Simulation summary

* amorphous InGaZnO4, O atom (bonded to 3 In and 1 Zn; 2.72 Å from the defect) at an O vacancy holding two H (charge +2; as one H on metal and a hydroxyl; the missing O was bonded to 3 In and 1 Ga; nearest metals In at 2.1 Å, In at 2.2 Å, Ga at 2.3 Å, In at 2.4 Å and Ga at 3.4 Å): r2SCAN meta-GGA (remark: not checked against measurements; a learned potential made the glass; without the cell's charged background, about 0.2 eV higher per unit of positive charge; with the core hole its sign may differ) initial-state ΔBE(O 1s) vs. the O mean in the defect-free film -0.20 eV, ΔEB(O 1s, initial state) with respect to the same site in the defect-free cell 0.30 eV